First-principles data

r²SCAN+rVV10 gives the ligand transfer O* + NbF5 → O-NbF4* + F*, which hands F to a top Al atom (originally bonded to 3 O) on amorphous Al2O3 with an unpassivated surface (A = 1.11 nm² per surface cell) (remark: one patch of a glass that a learned potential made) a TS Bader partial charge on the reacting O atom of -1.39 e, a TS Bader partial charge on the reacting Al atom of 2.59 e, a TS Bader partial charge on the reacting Nb atom of 3.03 e and a TS Bader partial charge on the reacting F atom of -0.89 e.
r²SCAN+rVV10 gives the reaction Ru(chd)(CO)3 → Ru(chd)(CO)2* + CO (Ru(chd)(CO)3 = tricarbonyl(1,3-cyclohexadiene)ruthenium) at a full inhibitor layer of bis(dimethylamino)dimethylsilane (bound by SiMe2(NMe2)2 + H* → SiC4H12N* + C2H7N; 2.1 per nm²) on OH-terminated amorphous SiO2 (4.1 OH nm⁻²) (slab cell with a surface area of 1.45 nm²) (remark: one patch of a glass that a learned potential made; the slab has a lower form) a partial charge of the reacting O atom at the transition state from Bader analysis of -1.46 e, a partial charge of the reacting Ru atom at the transition state from Bader analysis of 0.81 e and a partial charge of the reacting C atom at the transition state from Bader analysis of 1.14 e.
r²SCAN+rVV10 predicts that the reaction O-H* + Ru(tmm)(CO)3 → O-Ru(CO)3(tmm·H)* (Ru(tmm)(CO)3 = tricarbonyl(trimethylenemethane)ruthenium) at a full inhibitor layer of 3-hexyne (bound by hexyne + H* → C6H11*; 2.5 per nm²) on OH-terminated amorphous HfO2 (6.7 OH nm⁻²) (slab cell with a surface area of 1.19 nm²) (remark: one patch of a glass that a learned potential made) has a partial charge of the reacting O atom at the transition state from Bader analysis of -1.28 e, a partial charge of the reacting H atom at the transition state from Bader analysis of 0.46 e, a partial charge of the reacting Ru atom at the transition state from Bader analysis of 1.01 e and a partial charge of the reacting C atom at the transition state from Bader analysis of -0.18 e.
r²SCAN+rVV10 gives the reaction O-H* + Ru(tmm)(CO)3 → O-Ru(CO)3(tmm·H)* (Ru(tmm)(CO)3 = tricarbonyl(trimethylenemethane)ruthenium) at a full inhibitor layer of (dimethylamino)trimethylsilane (bound by SiMe3(NMe2) + H* → SiC3H9* + C2H7N; 2.0 per nm²), less one molecule per cell, on OH/NH-covered β-Si3N4(0001), with 6.0 OH nm⁻² and 6.0 NH nm⁻² (slab cell with a surface area of 1.50 nm²) (remark: the slab has a lower form) a partial charge of the reacting O atom at the transition state from Bader analysis of -1.53 e, a partial charge of the reacting H atom at the transition state from Bader analysis of 0.22 e, a partial charge of the reacting Ru atom at the transition state from Bader analysis of 0.98 e and a partial charge of the reacting C atom at the transition state from Bader analysis of -0.19 e.
r²SCAN+rVV10 gives the reaction [CH3O3S]* + Ru(tmm)(CO)3 → [CH3O3S]Ru(tmm)(CO)2* + CO (Ru(tmm)(CO)3 = tricarbonyl(trimethylenemethane)ruthenium) at a full inhibitor layer of methanesulfonic acid (bound by MeSO3H → CH3SO3* + ½ H2; 5.7 per nm²), less one molecule per cell, on clean ruthenium (0001) surface (slab cell with a surface area of 1.57 nm²) a partial charge of the reacting O atom at the transition state from Bader analysis of -1.41 e, a partial charge of the reacting Ru atom at the transition state from Bader analysis of 0.91 e and a partial charge of the reacting C atom at the transition state from Bader analysis of 1.17 e.
r²SCAN+rVV10 gives the reaction O-H* + RuCpEt(CO)2 → O-RuEt(CO)2* + CpH (RuCpEt(CO)2 = dicarbonyl(cyclopentadienyl)(ethyl)ruthenium) on Cu2O(100) with 5.6 bridging OH per nm² (a model of copper's native oxide) (1.43 nm² cell) a partial charge of the reacting O atom at the transition state from Bader analysis of -1.11 e, a partial charge of the reacting H atom at the transition state from Bader analysis of 0.35 e and a partial charge of the reacting Ru atom at the transition state from Bader analysis of 1.00 e.